First-principles data

antipolar orthorhombic (Pbca) ZrO2 with Yb on 6.25% of the cation sites and compensating vacancies on 1.56% of the O sites, stress-free, one quasi-random Zr30Yb2O63 cell by HSE06 on r²SCAN+rVV10 geometries (remark: not checked against measurements) => energy relative to the polar Pca21 phase -3.4 meV per formula unit
Al(CH₃)F₂(ads) on Al₃Ti(110) with Al termination by optB88-vdW//rev-vdW-DF2 (remark: the same calculation in rev-vdW-DF2 missed its lab check) => adsorption energy (negative if bound) -1.87 eV, formation energy (against Al(s), CH4(g), HF(g) and H2(g)) -4.21 eV
amorphous In-Zn-O with In:Zn = 1:3, O atom (bonded to 2 In and 2 Zn; 3.28 Å from the defect) at an O vacancy (charge +2; the missing O was bonded to 3 In and 1 Zn; nearest metals Zn at 1.7 Å, In at 2.6 Å, In at 2.7 Å, In at 2.8 Å and Zn at 3.2 Å) by HSE06 on r²SCAN geometries (remark: such values missed their lab check; a learned potential made the glass; includes a lasting rearrangement of the glass; the sign means little, as η is near 1) => quadrupole coupling C_Q of ¹⁷O 2.39 MHz
amorphous In-Ga-Zn-O (In:Ga:Zn = 4:1:1), In atom (bonded to 5 O; 2.62 Å from the defect) at interstitial H (charge -1; as H on metal; nearest metals In at 1.8 Å, Zn at 2.1 Å, In at 2.6 Å, Zn at 2.8 Å and In at 3.0 Å) by r2SCAN (remark: not checked against measurements; a learned potential made the glass; usually not the lowest form at this charge; without the cell's charged background, about 0.2 eV higher per unit of positive charge; with the core hole its sign may differ) => initial-state In 1s binding-energy shift (relative to its element's mean in the defect-free film) 0.05 eV, initial-state In 1s binding-energy shift (relative to the same atom without the defect) 0.07 eV
the reaction Ru(cyclo[CH2CHCHCHCHCH])(PhEt)* → Ru(PhEt)* + cyclo[CH2CHCHCHCHCH]* on Ru(10-15), PhEt: ethylbenzene by harmonic transition-state theory on RPBE//rev-vdW-DF2 (remark: the barrier may be far too high, as the path may not begin at the reactant's lowest pose; no saddle, as the path falls straight to the products) => log10 of the forward rate constant in s⁻¹ (200 °C) 9.8, log10 of the forward rate constant in s⁻¹ (300 °C) 10.4, log10 of the forward rate constant in s⁻¹ (400 °C) 10.8, log10 of the backward rate constant in s⁻¹ (300 °C, per site at unit coverages) -0.4
gallium mononitride (GaN), B–vacancy defect pair (B_Ga–V_Ga), net spin 2 μB at charge +1 and 3 μB at charge 0 by r2SCAN (remark: the same atoms are lower as another defect; may be a broken-symmetry spin state; the spin is unsure; such values missed their lab check) => relaxation energy (charge +1, from the geometry of charge 0) 0.30 eV, Huang Rhys factor (charge +1, from the geometry of charge 0) 6.9, effective phonon energy (charge +1, along the +1/0 configuration coordinate) 30 meV, relaxation energy (charge 0, from the geometry of charge +1) 0.31 eV, Huang Rhys factor (charge 0, from the geometry of charge +1) 7.1, effective phonon energy (charge 0, along the +1/0 configuration coordinate) 31 meV
(001)-oriented SrTiO₃/CaZrO₃ perovskite superlattice, 1 and 1 cation planes in turn, stress-free, space group Pc by PBEsol (remark: not checked against measurements) => lowest zone-center optical phonon (40-atom cell, no LO-TO splitting) 49 cm-1, highest zone-center optical phonon (40-atom cell, no LO-TO splitting) 795 cm-1
aqueous cleavage of the Si-N bond of Si(OPO(OH)2)(OH)2-NHSiH3 (a cluster model of nitride in phosphoric acid) by F⁻, 3 further explicit waters, etchant at 1 mol/L, associative path by PBE0-D3(BJ)/SMD//B3LYP-D4 (remark: this method missed its lab check) => Gibbs energy of the reactant complex relative to the separated reactants (25 °C) -41.0 kJ/mol, Gibbs energy of the first transition state relative to the separated reactants (Si-F forms and H transfer, 25 °C) -4.7 kJ/mol, Gibbs energy of the first intermediate relative to the separated reactants (adduct, 25 °C) -39.6 kJ/mol, Gibbs energy of the second transition state relative to the separated reactants (2 H transfers, 25 °C) -8.1 kJ/mol, Gibbs energy of the second intermediate relative to the separated reactants (adduct, 25 °C) -44.3 kJ/mol, Gibbs energy of the third transition state relative to the separated reactants (Si-N breaks, 25 °C) -32.6 kJ/mol
clean InAs(110), reaction P (adatom) + As (top layer) → P (top layer) + As (adatom) (an adatom's exchange into the top layer), 1.57 nm² cell by transition-state theory on rev-vdW-DF2//r²SCAN+rVV10 (remark: not checked against measurements; a lower path may exist) => log10 of the rate constant of crossing the barrier in s⁻¹ (400 °C) 8.8, log10 of the rate constant of crossing the barrier in s⁻¹ (550 °C) 9.4, log10 of the rate constant of crossing the barrier in s⁻¹ (700 °C) 9.9
gaseous GaMe2(dmp), name: (3-dimethylaminopropyl)dimethylgallium by ωB97M-V//ωB97X-D3(BJ) (remark: not checked against measurements) => vertical ionization energy 8.39 eV, adiabatic ionization energy 7.32 eV
β-Si₃N₄(0001), surface coverage 6.0 NH₂ nm⁻² and 6.0 NH nm⁻², reaction N-H* + SiPh(OMe)3 → N-SiPh(OMe)2* + MeOH (first ligand exchange), 1.50 nm² cell by transition-state theory on ωB97M-V//r²SCAN+rVV10 (remark: r2SCAN+rVV10 missed its lab check on barriers; a higher saddle may lie on the way) => log10 of the rate constant of crossing the barrier in s⁻¹ (from the adsorbed state, 100 °C) -2.2, log10 of the rate constant of crossing the barrier in s⁻¹ (from the adsorbed state, 200 °C) 0.8, log10 of the rate constant of crossing the barrier in s⁻¹ (from the adsorbed state, 300 °C) 2.8, log10 of the rate constant of crossing the barrier in s⁻¹ (from the adsorbed state, 400 °C) 4.2
alpha-aluminium oxide (space group R-3c), Si–vacancy defect pair (Si_Al–V_Al), charge -1, spin 1/2, about C1 symmetry, nucleus: Si with 6 O at 1.75 to 1.88 Å, part of the defect, 5.48 Å from the atom with the most spin by DD-PBE0 on HSE06 geometries (remark: the isotropic part lacks core polarization) => isotropic ²⁹Si hyperfine coupling a 0.16 MHz, axial ²⁹Si hyperfine coupling b (A∥ = a + 2b) -0.10 MHz
bare molybdenum(110), reaction Hacac → acac* + H* (by O-H scission; Hacac = acetylacetone (enol)), 1.12 nm² cell by rev-vdW-DF2//r²SCAN+rVV10 (remark: not checked against measurements) => reaction energy (from the separated reactants to the adsorbed products) -3.35 eV
gas-phase reaction SiI2 → SiI + I by RPBE//PBE0-D3(BJ) => reaction enthalpy at 298 K 252.8 kJ/mol
hexafluorobutadiene adsorbed on amorphous HfO2 with 6.7 OH per nm², coverage 0.84 per nm², intact by rev-vdW-DF2//r²SCAN+rVV10 (remark: not checked against measurements; one small patch, and a learned potential made the glass) => adsorption energy (negative if bound) -0.56 eV
antipolar orthorhombic (Pbca) ZrO2 with Ca on 3.12% of the cation sites and compensating vacancies on 1.56% of the O sites, stress-free, one quasi-random Zr31CaO63 cell by LDA (remark: not checked against measurements) => shortest edge of the pseudocubic cell 4.990 Å, middle edge of the pseudocubic cell 5.052 Å, longest edge of the pseudocubic cell 5.214 Å
Zn₀.₆₇Mg₀.₃₃O in the NaCl (B1) structure containing 8.33% beryllium on the metal sites, stress-free, one quasi-random Zn28Mg16Be4O48 cell by r²SCAN+rVV10 (remark: the same calculation in HSE06 missed its lab check) => computed band gap (counting any defect levels) 2.42 eV
the gas-phase dissociative ionization e⁻ + NbF5(CO) → NbF5⁺ + CO + 2 e⁻ by ωB97M-V//ωB97X-D3(BJ) (remark: not checked against measurements) => thermochemical threshold energy at 0 K 13.54 eV
distorted cubic TaN(100) without adsorbates, S atom (in F2S; bonded to 2 F, and to Ta of the surface) of reacted SF6 (split into F2S (on Ta) and 4 × F (on Ta)), coverage 0.65 per nm² by PBEsol ΔSCF on r²SCAN+rVV10 geometries (remark: not checked against measurements; the thin slab distorts; the surface is metastable, as it has a lower form; the slab is probably too thin, so it may be 0.4 eV off; other products may be lower) => core-level S 2p3/2 binding-energy shift (relative to S bonded to 6 F in gaseous SF6, after adding the adsorbate-free surface's work function) -10.73 eV
clean NiSi(010) (Pnma setting, b the shortest axis), Se atom (bonded to Si and 2 Ni of the surface) of reacted H2Se (split into Se (on Ni and Si) and 2 × H (on Si)), coverage 0.89 per nm² by RPBE ΔSCF on r²SCAN+rVV10 geometries (remark: its lab check passed, but had no case like this; the thin slab distorts; the surface is metastable, as it has a lower form; its calibration, in a metal, may not carry over; other products may be lower) => core-level Se 3d5/2 binding energy (from the Fermi level, calibrated to one measured line) 53.64 eV
process YH₂(g) + e⁻ → YH(g) + H⁺(g) + 2e⁻ by PBE0-D3(BJ)//ωB97X-D3(BJ) (remark: not checked against measurements) => thermochemical threshold energy at 0 K 16.35 eV
moly disilicide (MoSi₂) (space group I4/mmm), H atoms dispersed at random in the lattice interstices, 12.2 per 100 lattice sites by LDA on PBEsol geometries => density of states at the Fermi level 0.24 states/(eV atom)
Ge–Ge bond rupture on OH⁻ attack in aqueous medium (germanium represented by the cluster GeH₂(OH)–GeH₃), 3 further explicit waters, etchant at 1 mol/L, associative path by PBE0-D3(BJ)/SMD//B3LYP-D4 (remark: this method missed its lab check; the change with temperature is unreliable; ωB97M-V's barriers for Ge and SiGe are far above those from measured etch rates) => log10 of the Eyring rate per bond in s⁻¹ (80 °C, 1 mol/L of etchant) 0.3
amorphous InGaZnO₄ generated with a cooling rate of 3 K/ps, Zn atom (bonded to 4 O; 3.82 Å from the defect) (the lower in coupling of 2 such) at an O vacancy holding two H (charge 0; as two H on metals; the missing O was bonded to 2 In, 1 Ga and 1 Zn; nearest metals Ga at 1.7 Å, Zn at 2.0 Å, In at 2.2 Å, In at 2.6 Å and Zn at 3.3 Å) by HSE06 on r²SCAN geometries (remark: such values missed their lab check; a learned potential made the glass) => quadrupole coupling C_Q of ⁶⁷Zn -16.9 MHz